MoN (Pnma), dissolved Fe, rich limits set by the pure elements or spontaneous vacancies, ignoring other compounds; RPBE on r²SCAN geometries (remark: not checked against measurements; the perfect host can distort, which makes this less sure; this route is in doubt); activation energy for interstitial diffusion at equilibrium under Mo-rich conditions, referenced to the most stable site 6.02 eV; activation energy for interstitial diffusion at equilibrium under N-rich conditions, referenced to the most stable site 6.46 eV
TaN (P6̄2m, no. 189), dissolved Cr, chemical potentials bounded by the elemental phases or spontaneous vacancy formation, competing compounds not considered; optB86b-vdW on r²SCAN geometries (remark: not checked against measurements; may not be converged with the cell's size; this route is in doubt); activation energy for interstitial diffusion at equilibrium under Ta-rich conditions, referenced to the most stable site 6.75 eV; activation energy for interstitial diffusion at equilibrium under N-rich conditions, referenced to the most stable site 9.44 eV